DFT results

At the HSE06 level, Y<sub>Au</sub><sup>0</sup> (site 2 of 2) in YRhAu<sub>2</sub> (space group I-4m2) (calculated in a cell of 32 atoms) shows a DOS near E<sub>F</sub> (about ±0.4 eV) of 0.308 states/eV per atom.
According to PBEsol, L12 Fe<sub>3</sub>Ni (space group Pm-3m) has a V/N of 11 Å3/atom.
According to MS1, V<sub>Sb</sub><sup>0</sup> in SbN<sub>2</sub>Te<sub>2</sub> (space group P-1) (relative to the pure elements, supercell of 35 atoms) (remark: doubtful: it includes the strain energy of another functional's geometry) has a formation enthalpy of 0.4 eV.
At the TASK level, KLiRhF<sub>6</sub> (space group P312) shows a largest single-site spin moment (m<sub>max</sub>) of 0.777 μB.
According to PBEsol, Al<sub>La</sub><sup>0</sup> in La<sub>2</sub>Zn<sub>3</sub>InAl<sub>4</sub> (space group P-4m2) (calculated in a cell of 30 atoms) has a DOS near E<sub>F</sub> (about ±0.4 eV) of 0.309 states/eV per atom.
According to HSE06, a (11-20)-oriented surface of TaCrB<sub>4</sub> (space group P6/mmm) (4.6 Å thick) (remark: doubtful: it includes the strain energy of another functional's geometry) has a γ<sub>surf</sub> of 3.5 J/m².
At the HSE06 level, Ga<sub>Al</sub> in K<sub>2</sub>Al<sub>2</sub>O<sub>3</sub>F<sub>2</sub> (space group C2/m) (doped with 25% gallium) shows a calculated widest DOS gap near the Fermi level E<sub>F</sub> of 5.542 eV and a calculated gap between the highest occupied and lowest unoccupied levels of 5.542 eV.
At the PBEsol level, the (10-10) surface of Rb2LiCrI6 (space group P-3m1) (20.5 Å film) shows an ionization potential (IP) of 5.1 eV.
At the r²SCAN+rVV10 level, a (11-20)-oriented surface of La<sub>2</sub>PtAl (space group R3m) (9.1 Å thick) shows a γ<sub>surf</sub> of 1.3 J/m².
At the r²SCAN+rVV10 level, Sn substituting for Bi in Cs2LiBi (space group Cmcm) (1 in 8) shows an energy of substitution of 1.5 eV.
According to HSEsol, a (110)-oriented surface of Sc<sub>2</sub>Au<sub>3</sub>Ag (space group P4mm) (12.4 Å thick) (remark: doubtful: it includes the strain energy of another functional's geometry) has a γ<sub>surf</sub> of 1.4 J/m².
At the HSE06 level, Re<sub>Mo</sub> in TiTaWMo (space group F-43m) (site fraction 1/8) shows a DOS near E<sub>F</sub> (about ±0.4 eV) of 0.935 states/eV per atom.
According to LDA, a neutral Cu-on-Al antisite in CuGaAl (space group P4/nmm) (24-atom cell, from the pure elements) (remark: doubtful: it includes the strain energy of another functional's geometry) has a formation enthalpy of 0.9 eV.
According to TM, Te<sub>As</sub> (site 2 of 2) in In<sub>7</sub>P<sub>3</sub>As<sub>4</sub> (space group R3) (site fraction 1/8) (remark: doubtful: it includes the strain energy of another functional's geometry) has an energy of substitution of 0.3 eV.
According to r2SCAN, TaWB (space group P4/mbm) has a DOS near E<sub>F</sub> (about ±0.4 eV) of 0.385 states/eV per atom.
At the HSEsol level, ordered Ba<sub>0.5</sub>Sr<sub>0.5</sub>Ta<sub>0.5</sub>Nb<sub>0.5</sub>O<sub>3</sub> (space group F-43m) (remark: doubtful: it includes the strain energy of another functional's geometry) shows an alloy formation enthalpy from the Fm-3m parent compounds Ba<sub>2</sub>TaNbO<sub>6</sub> and Sr<sub>2</sub>TaNbO<sub>6</sub> of 3.479 meV atom⁻¹.